Calculated properties

Within GGA-PBE, Ir5CoAl6 (Cmmm) is found to have a net moment of 0.1 μB per atom.